First-principles data

F on O's site in amorphous InGaZnO4 of low density (5.24 g/cm³), charge +1, as a fluoride ion, with F bonded to Ga at 1.92 Å, Ga at 1.94 Å by r²SCAN (remark: a learned potential made the glass) → largest harmonic vibrational wavenumber with only the defect atoms free to move 452 cm^-1, Bader charge on that F atom -0.79 e
interstitial Cl in amorphous In2O3, charge -1, as a chloride ion, with Cl bonded to In at 2.46 Å, In at 2.83 Å by r²SCAN (remark: a learned potential made the glass) → largest harmonic vibrational wavenumber with only the defect atoms free to move 275 cm^-1, Bader charge on that Cl atom -0.66 e
Cl on O's site in amorphous In-Ga-Zn oxide (In:Ga:Zn = 4:1:1), charge +1, as a chloride ion, with Cl bonded to In at 2.57 Å, In at 2.64 Å, In at 2.87 Å, In at 2.94 Å by r²SCAN (remark: a learned potential made the glass) → largest harmonic vibrational wavenumber with only the defect atoms free to move 284 cm^-1, Bader charge on that Cl atom -0.67 e
O interstitial in amorphous In-Ga-Zn-O (In:Ga:Zn = 2:1:1), charge -2, as an oxide ion, with O bonded to Ga at 1.86 Å, Ga at 1.93 Å, In at 2.16 Å by r²SCAN (remark: a learned potential made the glass) → largest harmonic vibrational wavenumber with only the defect atoms free to move 612 cm^-1, Bader charge on that O atom -1.32 e
F on O's site in amorphous In-Ga oxide (In:Ga = 1:5), charge -1, as a fluoride ion, with two electrons trapped near it, with F bonded to Ga at 1.85 Å, In at 2.23 Å by r²SCAN (remark: a learned potential made the glass; the ion has left its site, so it's more like an interstitial near a neutral vacancy) → largest harmonic vibrational wavenumber with only the defect atoms free to move 486 cm^-1, Bader charge on that F atom -0.78 e
interstitial F in amorphous In-Ga-Zn oxide (In:Ga:Zn = 3:1:1), charge -1, as a fluoride ion, with F bonded to In at 2.23 Å, In at 2.35 Å, In at 2.53 Å by r²SCAN (remark: a learned potential made the glass) → largest harmonic vibrational wavenumber with only the defect atoms free to move 314 cm^-1, Bader charge on that F atom -0.82 e
a-In-Zn-O (In:Zn = 2:1) containing an F_i defect, charge -1, as a fluoride ion, with F bonded to Zn at 1.99 Å, Zn at 2.17 Å, In at 2.55 Å by r²SCAN (remark: a learned potential made the glass) → largest harmonic vibrational wavenumber with only the defect atoms free to move 368 cm^-1, Bader charge on that F atom -0.81 e
F on O's site in amorphous In-Ga-Zn oxide (In:Ga:Zn = 5:1:3), charge -1, as a fluoride ion, with two electrons trapped near it, with F bonded to In at 2.28 Å, In at 2.35 Å, In at 2.49 Å by r²SCAN (remark: a learned potential made the glass; in a larger cell the conduction band may take its electrons; the ion has left its site, so it's more like an interstitial near a neutral vacancy) → largest harmonic vibrational wavenumber with only the defect atoms free to move 284 cm^-1, Bader charge on that F atom -0.82 e
one F atom replacing one O atom in amorphous In-Ga oxide (In:Ga atomic ratio 3:1), charge +1, as a fluoride ion, with F bonded to Ga at 2.08 Å, In at 2.21 Å, In at 2.22 Å, In at 2.45 Å by r²SCAN (remark: a learned potential made the glass) → largest harmonic vibrational wavenumber with only the defect atoms free to move 403 cm^-1, Bader charge on that F atom -0.80 e
O-site Cl dopant in amorphous InGaZnO (In/Ga/Zn = 1/2/1), charge -1, as a chloride ion, with two electrons trapped near it, with Cl bonded to Ga at 2.19 Å, Zn at 2.58 Å, In at 2.99 Å by r²SCAN (remark: a learned potential made the glass; in a larger cell the conduction band may take its electrons; the ion has left its site, so it's more like an interstitial near a neutral vacancy) → largest harmonic vibrational wavenumber with only the defect atoms free to move 344 cm^-1, Bader charge on that Cl atom -0.65 e
interstitial F in amorphous In-Ga-Zn oxide (In:Ga:Zn = 3:1:2), charge -1, as a fluoride ion, with F bonded to In at 2.26 Å, In at 2.27 Å, In at 2.48 Å by r²SCAN (remark: a learned potential made the glass) → largest harmonic vibrational wavenumber with only the defect atoms free to move 314 cm^-1, Bader charge on that F atom -0.81 e
interstitial F in amorphous In-Ga-Zn oxide (In:Ga:Zn = 1:1:4), charge -1, as a fluoride ion, with F bonded to Zn at 2.04 Å, Zn at 2.26 Å, Zn at 2.43 Å, In at 2.50 Å by r²SCAN (remark: a learned potential made the glass) → largest harmonic vibrational wavenumber with only the defect atoms free to move 335 cm^-1, Bader charge on that F atom -0.81 e
one F atom replacing one O atom in amorphous Ga-Zn oxide (Ga:Zn atomic ratio 5:1), charge +1, as a fluoride ion, with F bonded to Ga at 2.10 Å, Zn at 2.11 Å, Ga at 2.13 Å, Zn at 2.41 Å by r²SCAN (remark: a learned potential made the glass) → largest harmonic vibrational wavenumber with only the defect atoms free to move 389 cm^-1, Bader charge on that F atom -0.81 e
O-site N dopant in amorphous InGaZnO (In/Ga/Zn = 2/2/1), charge -1, as a nitride ion, with N bonded to Ga at 1.83 Å, Ga at 1.95 Å, Zn at 2.05 Å, In at 2.17 Å by r²SCAN (remark: a learned potential made the glass) → largest harmonic vibrational wavenumber with only the defect atoms free to move 761 cm^-1, Bader charge on that N atom -1.58 e
O-site F dopant in amorphous InGaZnO (In/Ga/Zn = 3/2/1), charge +1, as a fluoride ion, with F bonded to In at 2.11 Å, Zn at 2.16 Å, In at 2.39 Å by r²SCAN (remark: a learned potential made the glass) → largest harmonic vibrational wavenumber with only the defect atoms free to move 404 cm^-1, Bader charge on that F atom -0.79 e
fluorine-on-oxygen substitutional defect in Ga2O3 (amorphous), charge -1, as a fluoride ion, with two electrons trapped near it, with F bonded to Ga at 1.80 Å by r²SCAN (remark: a learned potential made the glass; the ion has left its site, so it's more like an interstitial near a neutral vacancy) → largest harmonic vibrational wavenumber with only the defect atoms free to move 528 cm^-1, Bader charge on that F atom -0.78 e
F on O's site in amorphous In-Ga-Zn oxide (In:Ga:Zn = 1:3:2), charge -1, as a fluoride ion, with two electrons trapped near it, with F bonded to Ga at 1.94 Å, Zn at 2.37 Å, Zn at 2.41 Å by r²SCAN (remark: a learned potential made the glass; in a larger cell the conduction band may take its electrons; the ion has left its site, so it's more like an interstitial near a neutral vacancy) → largest harmonic vibrational wavenumber with only the defect atoms free to move 380 cm^-1, Bader charge on that F atom -0.81 e
one F atom replacing one O atom in amorphous In-Zn oxide (In:Zn atomic ratio 5:1), charge -1, as a fluoride ion, with two electrons trapped near it, with F bonded to Zn at 2.03 Å, Zn at 2.08 Å, In at 2.15 Å by r²SCAN (remark: a learned potential made the glass; in a larger cell the conduction band may take its electrons) → largest harmonic vibrational wavenumber with only the defect atoms free to move 367 cm^-1, Bader charge on that F atom -0.79 e
O-site F dopant in amorphous InGaZnO (In/Ga/Zn = 2/1/2), charge -1, as a fluoride ion, with two electrons trapped near it, with F bonded to In at 2.20 Å, In at 2.22 Å, Zn at 2.30 Å by r²SCAN (remark: a learned potential made the glass; in a larger cell the conduction band may take its electrons) → largest harmonic vibrational wavenumber with only the defect atoms free to move 365 cm^-1, Bader charge on that F atom -0.81 e
one Cl atom replacing one O atom in amorphous In-Ga oxide (In:Ga atomic ratio 2:1), charge +1, as a chloride ion, with Cl bonded to In at 2.46 Å, In at 2.57 Å, Ga at 2.68 Å by r²SCAN (remark: a learned potential made the glass) → largest harmonic vibrational wavenumber with only the defect atoms free to move 302 cm^-1, Bader charge on that Cl atom -0.66 e
one added water molecule (whole or as two hydroxyls) in amorphous In-Ga oxide (In:Ga = 1:2), charge 0, as two hydroxyls, with O bonded to Ga at 1.85 Å, Ga at 2.02 Å, and O bonded to Ga at 1.84 Å, Ga at 1.87 Å by r²SCAN (remark: a learned potential made the glass) → largest harmonic vibrational wavenumber with only the defect atoms free to move 3238 cm^-1, avg. Bader charge per atom of that O -1.31 e
Cl on O's site in amorphous In-Ga-Zn oxide (In:Ga:Zn = 5:1:6), charge +1, as a chloride ion, with Cl bonded to In at 2.53 Å, In at 2.78 Å, In at 2.79 Å, In at 2.89 Å, In at 2.94 Å by r²SCAN (remark: a learned potential made the glass) → largest harmonic vibrational wavenumber with only the defect atoms free to move 285 cm^-1, Bader charge on that Cl atom -0.69 e
N on O's site in amorphous In-Ga-Zn oxide (In:Ga:Zn = 10:1:1), charge -1, as a nitride ion, with N bonded to In at 2.05 Å, In at 2.09 Å, In at 2.12 Å by r²SCAN (remark: a learned potential made the glass; in a larger cell the conduction band may take its electrons) → largest harmonic vibrational wavenumber with only the defect atoms free to move 674 cm^-1, Bader charge on that N atom -1.46 e
one N atom replacing one O atom in amorphous In-Ga oxide (In:Ga atomic ratio 1:1), charge -1, as a nitride ion, with N bonded to Ga at 1.90 Å, Ga at 1.92 Å, Ga at 2.07 Å, In at 2.26 Å by r²SCAN (remark: a learned potential made the glass) → largest harmonic vibrational wavenumber with only the defect atoms free to move 676 cm^-1, Bader charge on that N atom -1.63 e
F on O's site in amorphous In-Ga-Zn oxide (In:Ga:Zn = 1:4:1), charge +1, as a fluoride ion, with F bonded to Zn at 2.07 Å, Zn at 2.08 Å, In at 2.24 Å by r²SCAN (remark: a learned potential made the glass) → largest harmonic vibrational wavenumber with only the defect atoms free to move 357 cm^-1, Bader charge on that F atom -0.80 e
one F atom replacing one O atom in amorphous Ga-Zn oxide (Ga:Zn atomic ratio 2:1), charge: +1, species: fluoride, F neighbors: Ga 1.85 Å, Zn 2.07 Å by r²SCAN (remark: a learned potential made the glass) → largest harmonic vibrational wavenumber with only the defect atoms free to move 482 cm^-1, Bader charge on that F atom -0.79 e
O interstitial in amorphous In-Ga-Zn-O (In:Ga:Zn = 1:3:6), charge -2, as an oxide ion, with O bonded to Zn at 1.95 Å, Zn at 1.99 Å, Zn at 2.07 Å, Ga at 2.11 Å by r²SCAN (remark: a learned potential made the glass) → largest harmonic vibrational wavenumber with only the defect atoms free to move 490 cm^-1, Bader charge on that O atom -1.31 e
a-Ga-Zn-O (Ga:Zn = 1:5) containing an O_i defect, charge -2, as an oxide ion, with O bonded to Zn at 1.99 Å, Zn at 2.05 Å, Zn at 2.10 Å, Zn at 2.27 Å, Zn at 2.49 Å by r²SCAN (remark: a learned potential made the glass) → largest harmonic vibrational wavenumber with only the defect atoms free to move 437 cm^-1, Bader charge on that O atom -1.31 e
a-In-Zn-O (In:Zn = 1:1) containing an O_i defect, charge -2, as an oxide ion, with O bonded to Zn at 2.01 Å, In at 2.14 Å, In at 2.18 Å, In at 2.22 Å by r²SCAN (remark: a learned potential made the glass) → largest harmonic vibrational wavenumber with only the defect atoms free to move 546 cm^-1, Bader charge on that O atom -1.30 e
O-site F dopant in amorphous InGaZnO (In/Ga/Zn = 4/2/3), charge -1, as a fluoride ion, with two electrons trapped near it, with F bonded to In at 2.07 Å, In at 2.21 Å, In at 2.26 Å by r²SCAN (remark: a learned potential made the glass; in a larger cell the conduction band may take its electrons) → largest harmonic vibrational wavenumber with only the defect atoms free to move 472 cm^-1, Bader charge on that F atom -0.81 e
O-site N dopant in amorphous InGaZnO (In/Ga/Zn = 2/3/1), charge -1, as a nitride ion, with N bonded to Ga at 1.89 Å, In at 2.06 Å, Ga at 2.09 Å, Zn at 2.17 Å by r²SCAN (remark: a learned potential made the glass) → largest harmonic vibrational wavenumber with only the defect atoms free to move 682 cm^-1, Bader charge on that N atom -1.60 e
F interstitial in amorphous In-Ga-Zn-O (In:Ga:Zn = 2:1:3), charge -1, as a fluoride ion, with F bonded to Zn at 2.06 Å, In at 2.19 Å, Zn at 2.44 Å, In at 2.54 Å by r²SCAN (remark: a learned potential made the glass) → largest harmonic vibrational wavenumber with only the defect atoms free to move 364 cm^-1, Bader charge on that F atom -0.81 e